{"formula": "monoclinic TiGeO4", "sg": "P2/c, #13", "xc": "r2SCANh", "calculated least direct gap [eV]": 3.97, "density [g/cm³]": 5.33, "energy above competing phases [meV/atom]": 33}
{"formula": "tetragonal CuZn2ScS4", "sg": "I-42m, #121", "xc": "HSE", "calculated least direct gap [eV]": 3.19, "density [g/cm³]": 3.69, "energy above competing phases [meV/atom]": 91}
{"formula": "orthorhombic NdNb3O9", "sg": "Pna21, #33", "xc": "HSE", "remark": "4f levels left out", "calculated least direct gap [eV]": 3.64}
{"formula": "wurtzite-kesterite CZSiS", "measured": "Cu2ZnSiS4 (wurtz-stannite, Pmn21): smallest direct gap 3.48 eV (single crystal, E parallel to c, extrapolated to 0 K, piezoreflectance)", "xc": "HSE", "calculated least direct gap [eV]": 3.06}
{"formula": "wurtzite beryllium telluride", "measured": "BeTe (F-43m): smallest direct gap 4.1 eV (298 K)", "xc": "HSE", "calculated least direct gap [eV]": 3.54}
{"formula": "orthorhombic Ga3SeS2", "sg": "Cmcm, #63", "xc": "HSE", "calculated least direct gap [eV]": 2.86, "calculated band gap with spin-orbit coupling [eV]": 2.80, "density [g/cm³]": 3.81, "energy above competing phases [meV/atom]": 2}
{"formula": "rhombohedral K4CaF6", "sg": "R-3c, #167", "xc": "HSE", "calculated least direct gap [eV]": 8.40}
{"formula": "orthorhombic KTaTeO6", "sg": "Imma, #74", "xc": "HSE", "calculated least direct gap [eV]": 4.71, "density [g/cm³]": 5.47, "energy above competing phases [meV/atom]": -75}
{"formula": "orthorhombic CsAgI2", "sg": "Cmcm, #63", "xc": "HSE", "calculated least direct gap [eV]": 3.64, "calculated band gap with spin-orbit coupling [eV]": 3.17}
{"formula": "alpha-LiAlSiO4", "sg": "R3, #146", "xc": "HSE", "calculated least direct gap [eV]": 7.14}
{"formula": "cubic Cu3TaTe4 (copper tantalum telluride)", "sg": "P-43m, #215", "xc": "HSE", "calculated least direct gap [eV]": 2.25, "calculated band gap with spin-orbit coupling [eV]": 1.61}
{"formula": "trigonal Li2SnO3 (lithium metastannate)", "sg": "P3112, #151", "xc": "r²SCAN", "calculated least direct gap [eV]": 3.26}
{"formula": "monoclinic Lu2HfS5", "sg": "C2/m, #12", "xc": "HSE", "calculated least direct gap [eV]": 2.75, "calculated band gap with spin-orbit coupling [eV]": 2.57}
{"formula": "monoclinic CsBiO2", "sg": "C2/c, #15", "xc": "HSE", "calculated least direct gap [eV]": 3.43, "calculated band gap with spin-orbit coupling [eV]": 3.35, "density [g/cm³]": 6.13, "energy above competing phases [meV/atom]": -21}
{"formula": "monoclinic Tb4As2Se3", "sg": "Cm, #8", "xc": "HSE", "remark": "4f levels left out", "calculated least direct gap [eV]": 1.07, "calculated band gap with spin-orbit coupling [eV]": 0.49}
{"formula": "monoclinic Cu2MgSiSe3S", "sg": "Cm, #8", "xc": "r2SCANh", "calculated least direct gap [eV]": 2.18, "calculated band gap with spin-orbit coupling [eV]": 2.15, "density [g/cm³]": 4.43, "energy above competing phases [meV/atom]": 5}